## W in Im-3m, no. 229, step edge parallel to [0-11] (vicinal tilt toward (100)) between (211) terraces, vicinal model: unreconstructed (411), single-height steps, terrace width = 4.6 Å
PBEsol results
remark: the same calculation in r2SCAN+rVV10 missed its lab check; depends on the convention for the terraces' area, here their perpendicular projection
energy to form one repeat length of step edge: 592 meV
step energy per unit length: 132.7 meV/Å

## AlN, Pt$_{\mathrm{Al}}$, charge -1, spin 1, about Cs symmetry, nucleus: Al with 4 N at 1.85 to 1.90 Å, 3.1 Å from the atom with the most spin, mean of 2 alike
HSE06 results
remark: the isotropic part lacks core polarization
²⁷Al isotropic hyperfine coupling constant: -4.58 MHz
²⁷Al anisotropic hyperfine constant b (A∥ = a + 2b): -0.35 MHz

## β-N$_{4}$Si$_{3}$, Nb$_{\mathrm{Si}}$, charge -1, spin 1, about Cs symmetry, nucleus: Nb with 5 N at 1.96 to 2.60 Å, part of the defect and with the most spin
PBEsol on HSE06 geometries results
net spin within the atom's Voronoi cell: 1.236 electrons

## hydroxylated α-cristobalite SiO$_{2}$(101) (single silanols, 4.9 OH/nm²), reaction La-O-H* + Zr(NMe2)4 → La-O-Zr(NMe2)3* + HNMe2 (next cycle's ligand exchange; following O-H* + LaCp3 → O-La(C5H5)2* + CpH and then O-La(C5H5)2* + H2O → O-La(C5H5)(OH)* + CpH and then O-La(C5H5)(OH)* + H2O → O-La(OH)2* + CpH; the grafted La is bonded to two O and two OH of the surface), periodic cell with a 1.63 nm² cross section
transition-state theory on r²SCAN+rVV10 results
remark: this method missed its lab check on barriers; a barrierless path may exist; a lower path may exist; other bonds change too; the starting surface has a lower form
log10(k$_{f}$/s⁻¹) at 100 °C starting from the adsorbed pre-reaction complex: 0.8
log10(k$_{f}$/s⁻¹) at 200 °C starting from the adsorbed pre-reaction complex: 3.1
log10(k$_{f}$/s⁻¹) at 300 °C starting from the adsorbed pre-reaction complex: 4.7
log10(k$_{f}$/s⁻¹) at 400 °C starting from the adsorbed pre-reaction complex: 5.8

## reactant complex (RC) for the ligand-exchange reaction Nb(CH$_{3}$O)$_{5}$ + Zn(C$_{2}$H$_{5}$)$_{2}$ → Nb(C$_{2}$H$_{5}$)(CH$_{3}$O)$_{4}$ + Zn(C$_{2}$H$_{5}$)(CH$_{3}$O) in the gas phase, singlet spin state
PW6B95-D3(BJ)//ωB97X-D3(BJ) results
remark: not checked against measurements
H$_{rel}$ (298 K, separated reactants as zero): -46.8 kJ/mol

## NTa in Fm-3m, no. 225, unsupported (110) film with a thickness of 0.78 nm, made, 5 atomic layers thick, [1-10] transport direction, T = 300 K
PBEsol on rescaled r²SCAN geometries results
remark: not checked against measurements
G$_{ball}$/W (ΔE$_{F}$ = -0.2 eV): 7.99 G₀/nm
G$_{ball}$/W (ΔE$_{F}$ = -0.1 eV): 7.79 G₀/nm
G$_{ball}$/W (ΔE$_{F}$ = +0.1 eV): 7.95 G₀/nm
G$_{ball}$/W (ΔE$_{F}$ = +0.2 eV): 8.01 G₀/nm

## product complex of the gas-phase ligand exchange Co(tmeda)Cl2 + Zn(C2H5)2 → Co(tmeda)(C2H5)Cl + Zn(C2H5)Cl, quartet; tmeda: tetramethylethylenediamine
ωB97X-D3(BJ) results
Zn–Cl distance (bond formed in the reaction): 2.22 angstrom
Zn-Cl Mayer bond order (bond formed by the reaction): 0.78

## added oxygen atom in amorphous Zr$_{41}$Si$_{11}$N$_{48}$, one cell, most stable site, distances to neighboring Zr atoms 2.13, 2.16, 2.18 and 2.24 Å, without ZPE correction
RPBE on rescaled r²SCAN geometries results
remark: not checked against measurements; a most stable site has a host atom moved to another place, and a lower one may have been missed; a learned potential made the glass
incorporation energy per atom at the most stable site (triplet O$_{2}$ gas reference): -4.10 eV

## bare Ru(10-10), etch step SF6(g) → 2 F (each on 2 Ru) + SF4 (on 1 Ru), where the SF4 is held only through its F, with no bond from its S to the surface (SF6 breaking its S-F bond), 0.92 nm² cell
r²SCAN+rVV10 results
remark: not checked against measurements; r2SCAN+rVV10's magnetism here may be an artefact
energy of the product relative to the separated reactants: -3.28 eV

## *Al(CH$_{2}$CHCH$_{2}$)(CH$_{3}$)$_{2}$ → *Al(CH$_{2}$CHCH$_{2}$)(CH$_{3}$) + *CH$_{3}$ on the Al-terminated (100) facet of NiAl
RPBE//rev-vdW-DF2 results
remark: this method puts whole depositions too far uphill
ΔE$_{r}$ (each adsorbed species calculated separately): -0.51 eV

## amorphous 1:4:1 indium-gallium-zinc oxide, Ga atom (bonded to 4 O; to 5 O without the defect; 3.45 Å from the defect) at an O vacancy (charge +2; the missing O was bonded to 1 In, 1 Ga and 1 Zn; nearest metals Ga at 2.0 Å, Zn at 2.3 Å, In at 2.8 Å, Ga at 3.1 Å and Zn at 3.1 Å)
HSE06 on r²SCAN geometries results
remark: such values missed their lab check; a learned potential made the glass; includes a lasting rearrangement of the glass
C_Q (e²qQ/h) of ⁷¹Ga: 21.3 MHz

## S diffusion along the coincidence interface of Rh(111) with TiN(001), periodic interface cell with 16:11 surface cells, 4.3° between the lattices, TiN strain 2.4% × -0.8%
RPBE results
remark: the same calculation in r2SCAN missed its lab check; an idealized interface
Arrhenius activation energy for diffusion along [-101], including any point-defect formation term: 1.43 eV
Arrhenius activation energy for diffusion along [1-21], including any point-defect formation term: 1.43 eV
activation energy in the easiest direction minus the bulk value: -0.64 eV
activation enthalpy of s·δ·D$_{gb}$ relative to volume diffusion, lowest-energy direction: -1.76 eV

## Ga7AlAs8 in F-43m, H on As's site, an ordered alloy, on the 16e site with 4 Ga neighbours at a mean 2.46 Å
DD-RSH-CAM results
nearest-neighbour H–Ga distance, charge state +2: 1.64 angstrom
magnitude of the H displacement from its lattice site for defect charge +2: 0.68 angstrom
nearest-neighbour H–Ga distance, charge state 0: 1.58 angstrom
magnitude of the H displacement from its lattice site for defect charge 0: 0.95 angstrom
nearest-neighbour H–Ga distance, charge state -2: 1.60 angstrom
magnitude of the H displacement from its lattice site for defect charge -2: 1.12 angstrom

## clean monoclinic HfO$_{2}$(-111) surface, C atom (in C6H4N3; bonded to N and 2 C; one of 2 alike) of reacted benzotriazole (split into C6H4N3 (on Hf) and H (on O)), θ = 0.76 nm⁻²
r²SCAN on r²SCAN+rVV10 geometries results
remark: other products may be lower
initial-state Bader charge of C (no core hole): 0.55 e
Bader charge on C in the core-hole state, including the charge of the hole: -0.82 e
number of electrons gained by the adsorbate on core-hole formation from Bader analysis, which overestimates the charge transfer: 0.15
initial-state C 1s CLS range over like atoms (max − min): 0.29 eV

## CH$_{2}$NHC* → CHNHC* + H* on Co/Si-terminated CoSi$_{2}$(110)
rev-vdW-DF2 results
remark: not checked against measurements
ΔE$_{r}$ (each adsorbed species calculated separately): 0.04 eV

## Si2CN4 in Aea2, Au on C's site
DD-RSH-CAM results
max. stable charge state q: 1 e
lowest stable defect charge state: -3 e